DFT results

* Pt₄Hf₃ (I4/mmm, tetragonal), on the lattice of Ta3Pt4: DFT-r2SCAN DOS within ~0.2 eV of EF 0.684 states/eV per atom
* PdSe (P63/mmc): DFT-PBEsol DOS within ~0.2 eV of EF 0.482 states/eV per atom, average vF 4.689 10⁵ m/s